| Crystal | Space group | System | Theory | Remark | Result |
|---|---|---|---|---|---|
| gas-phase EI fragmentation Rh(NO) + e⁻ → [NO]⁺ + Rh + 2e⁻ | - | - | PBE0-D3(BJ)//ωB97X-D3(BJ) | not checked against measurements; a ground state's spin is unsure; an atom's spin-orbit lowering may be too small | 0 K thermochemical threshold energy 12.00 eV |
| Cl2 on a (2×1)-O overlayer at threefold hollows on W(110), θ_O = 1/2 ML | - | coverage 0.88 per nm², reacted: split into 2 × Cl (on W), 1 Cl-Cl bond opened | r2SCAN+rVV10 | - | nonlocal vdW term of the adsorption energy -0.41 eV |
| β-Si3N4(0001) surface with 6.0 NH2 and 6.0 NH groups per nm² | - | surface N atom (bonded to 2 Si, and to In of the adsorbate; 1.5 Å below the adsorbate-free surface's top heavy atom) beside the adsorbed product of the step N-InMe2* + NH3 → N-InMe(NH2)* + CH4 (earlier: InMe3 binds at N-H and loses Me as CH4), coverage 0.67 per nm² | PBEsol ΔSCF on r2SCAN+rVV10 geometries | its lab check passed, but had no case like this; the product may have lower forms | N 1s binding energy (referenced to the vacuum level of the adsorbate-free surface, calibrated to one measured line) 400.01 eV; nitrogen 1s core-electron binding energy shift (ΔCEBE) from the same level in the substrate -0.55 eV |
| CuAl | C2/m, #12 | cell with β = 125° | r2SCAN meta-GGA | not checked against measurements | energy of formation of a Schottky defect per formula unit in the dilute limit 1.41 eV; exchange antisite (A_B + B_A) formation energy, defects far apart 0.89 eV; Cu Frenkel pair formation energy for well-separated defects 0.93 eV; Al Frenkel pair formation energy for well-separated defects 2.55 eV |